Q: What does PBEsol give for HgPbSn4TeSSe4 (Cmmm, #65) (remark: doubtful: the cell and its end members may not have kept one structure)?
A: The alloy formation enthalpy from the Cmmm parent compounds Pb2Sn4TeSSe4 and Hg2Sn4TeSSe4 is 0.414 meV/atom.